Calculated properties

When gaseous ZnMe(StBu) (name: (tert-butanethiolato)(methyl)zinc) is calculated with G0W0@ωB97X-D3(BJ)//ωB97X-D3(BJ) (remark: not checked against measurements), the vertical ionization energy from occupied level 14 (counted from the HOMO, degenerate levels as one) is 17.9 eV, the vertical ionization energy from occupied level 15 (counted from the HOMO, degenerate levels as one) is 21.5 eV, the vertical ionization energy from occupied level 16 (counted from the HOMO, degenerate levels as one) is 21.5 eV, the vertical ionization energy from occupied level 17 (counted from the HOMO, degenerate levels as one) is 22.5 eV and the vertical ionization energy from occupied level 18 (counted from the HOMO, degenerate levels as one) is 25.8 eV.